Computed values

Task: estimate the DFT-LDA result for HfPdGe (No. 216).
Answer: m<sub>h</sub>* (harmonic average over directions) 0.459 m_0, G<sub>H</sub> 62.95 GPa, isotropic Young's modulus in the Voigt–Reuss–Hill (VRH) scheme 167.1 GPa, elastic tensor component C<sub>11</sub> 216.6 GPa and elastic tensor component C<sub>12</sub> 133.4 GPa

Task: estimate the GGA-PBEsol result for ordered Mg<sub>0.75</sub>Zn<sub>0.25</sub>Se (No. 123) (remark: doubtful: the gap is so narrow that the bands may be inverted).
Answer: m<sub>h</sub>* (harmonic average over directions) 0.491 m_0

Task: estimate the r²SCAN result for In<sub>5</sub>AlP<sub>4</sub>As<sub>2</sub> (No. 156).
Answer: m<sub>h</sub>* (harmonic average over directions) 0.216 m_0

Q: What does GGA-PBEsol give for Cd<sub>2</sub>Pb<sub>2</sub>S<sub>3</sub>Te (No. 160)?
A: The m<sub>h</sub>* (harmonic average over directions) is 0.334 m_0.

Task: estimate the HSE result for KScTeSe (No. 1).
Answer: m<sub>h</sub>* (harmonic average over directions) 0.364 m_0, G<sub>H</sub> 22.79 GPa, isotropic Young's modulus in the Voigt–Reuss–Hill (VRH) scheme 56.53 GPa, frequency of the highest optical mode at Γ in the computed cell 266.2 cm⁻¹, ΔE<sub>mix</sub> vs. R-3m KScSe<sub>2</sub> and R-3m KScTe<sub>2</sub> 17.64 meV/atom and ν (Hill average) 0.240

Task: estimate the DFT-LDA result for CdZrGeO<sub>5</sub> (No. 15).
Answer: m<sub>h</sub>* (harmonic average over directions) 2.954 m_0

Task: estimate the r²SCAN+D4+SOC result for Zn<sub>2</sub>Cd<sub>2</sub>STe<sub>3</sub> (No. 5).
Answer: m<sub>h</sub>* (harmonic average over directions) 0.218 m_0 and ΔE<sub>mix</sub> vs. I-42m Zn<sub>4</sub>STe<sub>3</sub> and I-42m Cd<sub>4</sub>STe<sub>3</sub> 3.252 meV/atom

Task: estimate the r²SCAN result for Cd<sub>2</sub>Ge<sub>2</sub>P<sub>3</sub>As (No. 5).
Answer: m<sub>h</sub>* (harmonic average over directions) 0.157 m_0

Task: estimate the r²SCAN+D3(BJ) result for GaClBrI (No. 11) (remark: doubtful).
Answer: m<sub>h</sub>* (harmonic average over directions) 2.528 m_0

Task: estimate the r²SCAN result for RbLiTeI<sub>6</sub> (No. 149) (remark: doubtful).
Answer: m<sub>h</sub>* (harmonic average over directions) 3.060 m_0

Task: estimate the rSCAN result for ZnCdSn<sub>2</sub>P<sub>2</sub>As<sub>2</sub> (No. 5).
Answer: m<sub>h</sub>* (harmonic average over directions) 0.113 m_0

Task: estimate the MS1 result for CsClF2 (R-3m) (remark: doubtful).
Answer: m<sub>h</sub>* (harmonic average over directions) 4.691 m_0

Q: What does MN15-L give for CaPtWO6 (P312)?
A: The m<sub>h</sub>* (harmonic average over directions) is 1.869 m_0.

Task: estimate the optPBE-vdW result for CsBaBr3 (Pnma).
Answer: m<sub>h</sub>* (harmonic average over directions) 1.681 m_0

Q: What does WC give for HfPtSi (No. 216)?
A: The m<sub>h</sub>* (harmonic average over directions) is 0.429 m_0.

Q: What does GGA-PBEsol give for AlNbO<sub>4</sub> (No. 30) (remark: doubtful)?
A: The m<sub>h</sub>* (harmonic average over directions) is 1.960 m_0.

Task: estimate the r²SCAN result for Cd<sub>2</sub>Zn<sub>3</sub>SSe<sub>4</sub> (No. 8).
Answer: m<sub>h</sub>* (harmonic average over directions) 0.310 m_0 and frequency of the highest optical mode at Γ in the computed cell 306.3 cm⁻¹

Q: What does r²SCAN give for Na<sub>6</sub>O<sub>2</sub>S (No. 162) (remark: doubtful)?
A: The m<sub>h</sub>* (harmonic average over directions) is 5.421 m_0.

Task: estimate the PBEsol+D3(BJ) result for CsKLi<sub>2</sub>Te<sub>2</sub> (No. 164).
Answer: m<sub>h</sub>* (harmonic average over directions) 0.559 m_0

Q: What does GGA-PBEsol give for Mg<sub>3</sub>Zn<sub>5</sub>S<sub>5</sub>Te<sub>3</sub> (No. 156)?
A: The m<sub>h</sub>* (harmonic average over directions) is 0.336 m_0, the G<sub>H</sub> is 20.54 GPa, the isotropic Young's modulus in the Voigt–Reuss–Hill (VRH) scheme is 54.94 GPa, the elastic tensor component C<sub>11</sub> is 86.82 GPa and the elastic tensor component C<sub>12</sub> is 41.79 GPa.

Q: What does optB88-vdW give for ScInAl<sub>2</sub>N<sub>4</sub> (No. 8)?
A: The m<sub>h</sub>* (harmonic average over directions) is 0.692 m_0.

Q: What does mTASK give for In<sub>3</sub>BP<sub>2</sub>As<sub>2</sub> (No. 38) (remark: doubtful: the gap is so narrow that the bands may be inverted)?
A: The m<sub>h</sub>* (harmonic average over directions) is 0.088 m_0.

Q: What does r²SCAN give for ordered Sc<sub>0.2</sub>Al<sub>0.8</sub>N (No. 87)?
A: The m<sub>h</sub>* (harmonic average over directions) is 0.510 m_0.

Q: What does r²SCAN+rVV10 give for CdGa<sub>2</sub>S<sub>3</sub>Se (No. 1)?
A: The m<sub>h</sub>* (harmonic average over directions) is 0.510 m_0.

Task: estimate the GGA-PBEsol result for LaLuNb<sub>2</sub>O<sub>8</sub> (No. 8) (remark: doubtful).
Answer: m<sub>h</sub>* (harmonic average over directions) 2.891 m_0

Q: What does r²SCAN give for Al<sub>3</sub>SbS<sub>4</sub>Se<sub>2</sub> (No. 8)?
A: The m<sub>h</sub>* (harmonic average over directions) is 1.081 m_0.

Task: estimate the r²SCAN result for In<sub>2</sub>Ga<sub>3</sub>AlP<sub>6</sub> (No. 156).
Answer: m<sub>h</sub>* (harmonic average over directions) 0.314 m_0

Q: What does TASK give for CsK2InCl4 (P2/m) (remark: doubtful)?
A: The m<sub>h</sub>* (harmonic average over directions) is 2.838 m_0.

Task: estimate the PBEsol+D3(BJ) result for ordered Mg<sub>0.2</sub>Cd<sub>0.8</sub>S (No. 82).
Answer: m<sub>h</sub>* (harmonic average over directions) 0.380 m_0

Task: estimate the GGA-PBEsol result for CdAlSbSe (R3m).
Answer: m<sub>h</sub>* (harmonic average over directions) 0.154 m_0, G<sub>H</sub> 22.32 GPa, isotropic Young's modulus in the Voigt–Reuss–Hill (VRH) scheme 58.56 GPa, elastic tensor component C<sub>11</sub> 85.99 GPa and elastic tensor component C<sub>12</sub> 35.68 GPa

Q: What does TASK give for PbAg<sub>2</sub>S<sub>2</sub> (No. 164)?
A: The m<sub>h</sub>* (harmonic average over directions) is 0.945 m_0.

Task: estimate the r²SCAN+D4 result for BaSrAgAuO<sub>4</sub> (No. 2) (remark: doubtful).
Answer: m<sub>h</sub>* (harmonic average over directions) 1.571 m_0